Computed values

At the r2SCAN+rVV10 level, a nanosheet of monoclinic MoSn₄S₁₀ (C2/m) (2 layers) shows a mean nearest-neighbor separation of 2.507 Å, a thickness between the outermost atoms of 8.818 Å and a mean interlayer distance of 5.809 Å.